Within DFT-LDA, monoclinic Cu2InGaO4 in C2/m is found to have a calculated minimum vertical band gap of 0.666 eV.
When ZnSe (P63mc) is measured, the band gap is 2.8 eV (wurtzite). Within optB88-vdW, wurtzite ZnSe in P63mc is found to have a calculated minimum vertical band gap of 1.191 eV.
monoclinic Cs3RbCu2P2 in Pm was studied in DD-RSH-CAM, where its calculated minimum vertical band gap equals 2.143 eV.
When unstrained MgO (rocksalt, Fm-3m) is measured, the band gap is 7.5 eV (direct). Within WC, MgO (uniaxial strain ε = +2.25% along [111]) is found to have a calculated minimum vertical band gap of 4.401 eV.
trigonal In2ZrF6 in P-3m1 (-2.4% (0001) biaxial strain) was studied in HSE06 hybrid DFT, where its calculated minimum vertical band gap equals 4.397 eV.
Within vdW-DF2, rhombohedral CIN in R3m (4 GPa) is found to have a calculated minimum vertical band gap of 3.931 eV.
KBaSeCl in P4/mmm was studied in rMS-RPBEl, where its calculated minimum vertical band gap equals 2.820 eV.
Within DFT-LDA, In5Al2As4P3 in R3m is found to have a calculated minimum vertical band gap of 0.252 eV.
tetragonal LiLaS2 in I41/amd (constrained to the LiYS2 lattice) was studied in B1WC, where its calculated minimum vertical band gap equals 2.592 eV.
Within GW (G₀W₀@r2SCAN), monoclinic Rb2H2S in C2/c is found to have a calculated minimum vertical band gap of 5.614 eV.
Within SCAN, tetragonal RbNaSe in P4/nmm is found to have a calculated minimum vertical band gap of 2.603 eV.
trigonal SrSnV2O8 in P-3m1 (-3% (11-20) biaxial strain) was studied in HSE06 hybrid DFT, where its calculated minimum vertical band gap equals 4.996 eV.
cubic Cs2LiTlCl6 in Fm-3m (+1% (001) biaxial strain) was studied in HSE06 hybrid DFT, where its calculated minimum vertical band gap equals 2.826 eV.
hexagonal LiAgTe in P-6m2 was studied in HSE06 hybrid DFT, where its calculated minimum vertical band gap equals 1.023 eV.
tetragonal SnSi5C6 in P-4m2 was studied in HSE06 hybrid DFT, where its calculated minimum vertical band gap equals 2.009 eV.
orthorhombic GeSnO4 in Pmmm was studied in CAM-B3LYP, where its calculated minimum vertical band gap equals 5.851 eV.